DFT results

## trigonal Rb6OSe2 [P-3m1, no. 164]
MS2 results
mean electron effective mass: 0.32 m_e